First-principles data

Compound  Space group  System  Theory  Remark  Result
Hg2 Po1 Te1  P4/mmm, No. 123  uniaxial strain ∥ [110]: +3%  MS-B86bl  -  electronic DOS in a window of about ±0.2 eV centered on the Fermi energy 0.581 states/eV per atom; average Fermi velocity 8.228 10⁵ m/s; applied uniaxial stress (σ > 0 for tension) 1.892 GPa
Mn1 S2 Te1  R-3m, No. 166  under biaxial strain of +2% in the (0001) plane, other dimensions fixed  HSE  -  electronic DOS in a window of about ±0.2 eV centered on the Fermi energy 0.431 states/eV per atom; spin polarization near the Fermi level 50.26 %; maximum local spin moment 3.879 μ_B
Nb2V3Fe  R-3m  -1.6% biaxial strain in the (0001) plane  GGA-PBEsol  -  electronic DOS in a window of about ±0.2 eV centered on the Fermi energy 0.970 states/eV per atom; E_strain 6.671 meV/atom; mean in-plane normal stress in the tension-positive convention -4.646 GPa
Ni5InAs  P4/mmm  -  rMS-RPBEl  -  electronic DOS in a window of about ±0.2 eV centered on the Fermi energy 0.225 states/eV per atom
Co5Ni3Pt2  Amm2  +6.75% shear strain between [010] and [001]  HSE  -  electronic DOS in a window of about ±0.2 eV centered on the Fermi energy 0.298 states/eV per atom; spin polarization near the Fermi level -31.03 %; maximum local spin moment 2.255 μ_B
Pt3 Rh1  Pm-3m, No. 221  -  vdW-DF-cx  -  electronic DOS in a window of about ±0.2 eV centered on the Fermi energy 1.791 states/eV per atom; average Fermi velocity 3.505 10⁵ m/s
Zr2IrNi3Si4  P-4m2  +1% biaxial strain in the (001) plane  GGA-PBEsol  -  electronic DOS in a window of about ±0.2 eV centered on the Fermi energy 0.387 states/eV per atom
Rb (rubidium)  I41/amd, No. 141  -  vdW-DF  -  electronic DOS in a window of about ±0.2 eV centered on the Fermi energy 0.620 states/eV per atom; average Fermi velocity 7.666 10⁵ m/s; ΔE vs. BCC 175.8 meV/atom
Pt1 Rh1 Ru6  P-6m2, No. 187  at the lattice parameters of RhCo6Pt  HSE  -  electronic DOS in a window of about ±0.2 eV centered on the Fermi energy 0.614 states/eV per atom
Nb2 Ta1 Ti1 W4  R-3m, No. 166  -  GAM  -  electronic DOS in a window of about ±0.2 eV centered on the Fermi energy 0.933 states/eV per atom
Mg4PbP2As2  P4/mmm  -  GGA-PBEsol  doubtful: the average over energy may be far from the value at the Fermi level itself, and can even change the other way  electronic DOS in a window of about ±0.2 eV centered on the Fermi energy 0.603 states/eV per atom
Ni4 Ta3  I4/mmm, No. 139  -  GGA-PBEsol  -  electronic DOS in a window of about ±0.2 eV centered on the Fermi energy 0.501 states/eV per atom
Mn1 Nb2 Zr1  P4/mmm, No. 123  uniaxial strain ∥ [110]: +3%  GGA-PBEsol  -  electronic DOS in a window of about ±0.2 eV centered on the Fermi energy 0.951 states/eV per atom; average Fermi velocity 3.686 10⁵ m/s; E_strain 1.831 meV/atom; applied uniaxial stress (σ > 0 for tension) 1.633 GPa
Ba1 Sb2 Zn1  I4/mmm, No. 139  at the lattice parameters of BaZnBi2  r²SCAN  -  electronic DOS in a window of about ±0.2 eV centered on the Fermi energy 0.155 states/eV per atom
Ag2 Au1 Se2  C2/m, No. 12  -  LDA  -  electronic DOS in a window of about ±0.2 eV centered on the Fermi energy 0.186 states/eV per atom
Ca1 Pt2 Sn1 Zn1  P4/nmm, No. 129  -  r2SCAN+D3(BJ)  -  electronic DOS in a window of about ±0.2 eV centered on the Fermi energy 0.465 states/eV per atom
Co1 Cu5 Ni2  I4/mmm, No. 139  -  LDA (VWN)  -  electronic DOS in a window of about ±0.2 eV centered on the Fermi energy 1.107 states/eV per atom; spin polarization near the Fermi level -50.65 %; maximum local spin moment 1.355 μ_B
As1 O2 Ti3  P-3m1, No. 164  -  r2SCAN+rVV10  -  electronic DOS in a window of about ±0.2 eV centered on the Fermi energy 0.779 states/eV per atom
Ag2 Au2 Cu1  I4mm, No. 107  at the lattice parameters of Ag2CuIn2  GGA-PBEsol  -  electronic DOS in a window of about ±0.2 eV centered on the Fermi energy 0.330 states/eV per atom
BaTiSe3  Pm-3m  -  r²SCAN  -  electronic DOS in a window of about ±0.2 eV centered on the Fermi energy 0.297 states/eV per atom; GH 29.78 GPa; polycrystalline Young's modulus (Hill) 77.66 GPa; elastic stiffness coefficient c11 101.6 GPa; elastic stiffness coefficient c12 48.28 GPa; elastic stiffness coefficient c44 32.07 GPa
Mo3 Pd1  Pm-3n, No. 223  at the lattice parameters of Nb3Pd  HSE  -  electronic DOS in a window of about ±0.2 eV centered on the Fermi energy 0.834 states/eV per atom
Re3Ir  Pm-3m  +2% biaxial strain in the (001) plane  LDA  -  electronic DOS in a window of about ±0.2 eV centered on the Fermi energy 0.743 states/eV per atom; average Fermi velocity 5.465 10⁵ m/s
Au1 Ga1 Zn2  P4/mmm, No. 123  -  TASK  -  electronic DOS in a window of about ±0.2 eV centered on the Fermi energy 0.247 states/eV per atom; average Fermi velocity 10.96 10⁵ m/s
TiCo2Zn3  Cmmm  -  GGA-PBEsol  -  electronic DOS in a window of about ±0.2 eV centered on the Fermi energy 0.801 states/eV per atom; spin polarization near the Fermi level -32.48 %; maximum local spin moment 0.775 μ_B